{"formula": "rhombohedral KCuAgBiCl6", "sg": "R3", "xc": "PET-OMAD-S (machine-learned potential)", "elastic Debye temperature [K]": 98.35}
{"formula": "orthorhombic BeHg2Se3", "sg": "Cmc2_1", "xc": "MACE-MPA-0+D3(BJ) (machine-learned potential)", "elastic Debye temperature [K]": 182.8}
{"formula": "In2BiTe", "sg": "R-3m", "xc": "LDA", "elastic Debye temperature [K]": 179.3}
{"formula": "tetragonal MgY2SnN4", "sg": "I-42m", "xc": "PBEsol", "elastic Debye temperature [K]": 347.2}
{"formula": "NbPt", "sg": "P4/mmm", "xc": "HISS", "elastic Debye temperature [K]": 410.3}
{"formula": "orthorhombic GaAl2N3", "sg": "C222", "xc": "PET-OMAD-S (machine-learned potential)", "elastic Debye temperature [K]": 758.7}
{"formula": "rhombohedral CsAlC2S6", "sg": "R-3", "xc": "PBEsol", "elastic Debye temperature [K]": 258.7}
{"formula": "tetragonal BeCu2Br4", "sg": "I-42m", "xc": "GFN1-xTB (tight binding)", "elastic Debye temperature [K]": 175.9}